First-principles data

We ran HSE06+rVV10 on r2SCAN+rVV10 geometries on one Zr atom on suspended single-layer h-BN with a 21.8° tilt GB made of 5-7 rings, N-N bonded (remark: the same calculation in r2SCAN+rVV10 missed its lab check) and found that its E_sheet + E_free atom − E_sheet+atom at the most stable site is 3.97 eV and its relative energy of the deepest site (zero: adatom on pristine sheet) is -2.86 eV. We ran LC-ωPBE-D3(BJ)/SMD//B3LYP-D4 on the aqueous cleavage of the Ge-Si bond of GeH2(OH)-SiH3 (a cluster model of SiGe) by water (helped by NH3) (3 further explicit waters, etchant at 1 mol/L, direct path with no adduct) (remark: this method missed its lab check) and found that its ΔG of the reactant complex vs. separated reactants (25 °C) is 22.5 kJ mol⁻¹, its Gibbs free energy ΔG of transition state 1 (where Ge–O forms, Ge–Si breaks and H is transferred) relative to the reactants at infinite separation at 25 °C is 137.3 kJ mol⁻¹, its relative Gibbs energy ΔG of the intermediate (bond cleaved, incoming group bound to the central atom, 25 °C, separated reactants as zero) is 121.0 kJ mol⁻¹, its relative Gibbs energy of TS2 (hydrogen transfer, 25 °C, separated reactants as zero) is 129.2 kJ mol⁻¹ and its free energy of the product complex with respect to the isolated reactants at 25 °C is 4.4 kJ mol⁻¹. We ran ωB97M-V/SMD//B3LYP-D4 with no outer waters on aqueous [Hf(C5H7O2)2(OH)2(H2O)] (pentagonal bipyramidal, singlet, ligand bound by 4 carbonyl O; ligand, in any protonation state: acetylacetonate) and found that its Hf charge in Knizia's intrinsic atomic orbital scheme is 1.68 e, its mean intrinsic atomic orbital charge per acetylacetonate ligand is -0.42 e, its average net charge per OH⁻ ligand from IAO population analysis is -0.51 e, its total IAO partial charge of the H₂O ligand is 0.18 e and its q_IAO(most positive H) is 0.432 e. When the reaction O-H* + GaMe3 → O-GaMe2* + CH4 (first ligand exchange) on hydroxylated α-Al2O3(0001), with 5.1 terminal OH and 5.1 bridging OH per nm² (1.37 nm² cell) is calculated with transition-state theory on rev-vdW-DF2//r2SCAN+rVV10 (remark: r2SCAN+rVV10 missed its lab check on barriers), the common logarithm of the reaction rate in s⁻¹ per open site under 1 Torr of reactant gas at 100 °C is 0.6, the common logarithm of the reaction rate in s⁻¹ per open site under 1 Torr of reactant gas at 200 °C is 0.3, the common logarithm of the reaction rate in s⁻¹ per open site under 1 Torr of reactant gas at 300 °C is 0.1, the common logarithm of the reaction rate in s⁻¹ per open site under 1 Torr of reactant gas at 400 °C is 0.0, the decadic logarithm of the unimolecular rate constant (s⁻¹) for reaction of the adsorbed complex at 100 °C is 4.6 and the decadic logarithm of the unimolecular rate constant (s⁻¹) for reaction of the adsorbed complex at 200 °C is 6.2.